Computed values

PET-MAD-S 1.6+D3(BJ) (machine-learned potential) run on copper(I) dicyanamide (CuC2N3) (space group Cmcm) finished: formation energy = 0.28 eV per atom
r²SCAN run on La1 Pd1 Sn2 (space group Pnma) finished: density = 8.155 g/cm³, mean distance to the nearest neighbour = 2.835 Å, lattice constant a = 8.511 Å, lattice constant b = 7.448 Å, lattice constant c = 6.203 Å, mean distance from the La site to its 17 nearest neighbours = 3.616 Å
r²SCAN run on C6 Fe1 Mn1 N6 Rb2 (space group Fm-3m), -0.5% uniaxial strain along [111] finished: density of states within about 0.4 eV of the Fermi level = 0.257 states/eV per atom, spin polarisation near the Fermi level = -99.98 %, largest spin moment on one atom = 1.006 μB, energy relative to the unstrained cell = 0.024 meV/atom, uniaxial stress, positive in tension = -0.079 GPa
LDA run on Hg4 N12 O1 P6 (space group I-43m) finished: volume = 12.6 Å³ per atom
r²SCAN run on Co3 Pu4 Y1 (space group I4/mcm) (remark: doubtful) finished: volume = 21.2 Å³ per atom
MACE-MPA-0 (machine-learned potential) run on MnNi2Al3 (space group P4/mmm) finished: formation energy = -0.53 eV per atom
mBEEF run on Mg2PN3 (space group Cmc21) finished: hole mass (harmonic mean over directions) = 1.195 m_e
PET-MAD-S 1.6 (machine-learned potential) run on Mg2 S1 Se4 Zn3 (space group R3m) finished: elastic constant C44 = 19.35 GPa, Poisson's ratio (Hill average) = 0.312, longitudinal speed of sound in a polycrystal = 4.582 km/s, transverse speed of sound in a polycrystal = 2.396 km/s, elastic Debye temperature = 278.9 K
LDA run on HgIn2O4 (space group Fd-3m) finished: formation energy = -1.54 eV per atom
PBEsol+DMFT run on Cr2AsTe6 (space group P-31m) finished: calculated band gap = 0.00 eV
r2SCAN50 run on Zn2Sb2O7 (space group C2/m), +2.4% uniaxial strain along [001], other dimensions held finished: calculated smallest direct gap = 6.781 eV
HSE06 run on Al1 In2 Se4 (space group I-42m) finished: calculated band gap = 0.00 eV